Within PBE, Cr3RuCN3 [P3m1] (on the lattice of Mo3RuCN3) is found to have a net magnetic moment of 0.40 μB per atom.
Al3ScO6 [P-3m1, #164] (-2% biaxial strain in the (0001) plane) was studied in HSE06, where its calculated smallest direct gap equals 6.333 eV.
Si3Ge2Sn [P3m1, #156] was studied in GFN1-xTB (tight binding), where its elastic constant C44 equals 24.80 GPa, its Poisson's ratio (Hill average) equals 0.325, its Vickers hardness (empirical estimate) equals 4.032 GPa, its longitudinal speed of sound in a polycrystal equals 5.098 km/s, its transverse speed of sound in a polycrystal equals 2.594 km/s and its elastic Debye temperature equals 298.9 K.
Within PBEsol, MoRe2O9 [Cmmm, #65] is found to have a density of 5.822 g/cm³, a lattice constant a of 7.301 Å, a lattice constant b of 12.74 Å, a lattice constant c of 3.755 Å and a mean distance from the Re site to its 6 nearest neighbours of 1.872 Å.
Within GFN1-xTB (tight binding), ordered Si0.5Ge0.375Sn0.125 [Pm, #6] (+1% biaxial strain in the (001) plane) is found to have an energy relative to the unstrained cell of 2.092 meV/atom and a mean in-plane stress, positive in tension of 1.379 GPa.
CuAu-ordered InGaSb2 [P-4m2] (-1% biaxial strain in the (001) plane) was studied in CHGNet 0.3.0 (machine-learned potential), where its volume equals 33.1 Å³ per atom.
LiSr3SbO6 [R-3c] was studied in PW91, where its formation energy equals -2.56 eV per atom.
Within MACE-MPA-0 (machine-learned potential), MnFe2Ni9 [P4/mmm] (+0.5% biaxial strain in the (001) plane) is found to have a volume of 11.3 Å³ per atom.
Ge5HfN8 [Pm, #6] was studied in HSEsol, where its calculated smallest direct gap equals 2.742 eV.
trigonal NbLiO3 was studied in PBEsol, where its lowest optical phonon at the zone centre (negative if imaginary) equals 148.3 cm⁻¹, its mean electronic relative permittivity equals 5.483, its long-wavelength refractive index (mean over directions) equals 2.341 and its birefringence (extraordinary less ordinary index) equals -0.036. When it is measured, the electronic permittivity is 4.5 (single crystal, at 1060 nm, square of refractive index at 1.06 um), the refractive index is 2.3 (at 515 nm) and the size of the birefringence is 0.086 (single crystal, at 633 nm).
TaZrHf2Se8 [P2/m, #10] (-1% uniaxial strain along [010]) was studied in r2SCAN (remark: doubtful), where its density of states within about 0.4 eV of the Fermi level equals 0.238 states/eV per atom.
Ge2Ga2Te5 [Cm, #8] was studied in LDA (remark: doubtful: it includes the strain energy of another functional's geometry), where its formation energy equals -0.07 eV per atom.